Crystal & Symmetry & Case & Method & Partial atomic volume of a single added P atom [Å³] & M$_{tot}$(host cell + one P atom) − M$_{tot}$(host cell) [μ_B] \\
\hline
Ba6 Fe4 La2 O15 & Cc & P$_\text{i}$ defect & r2SCAN+U & 37.1 & 1 \\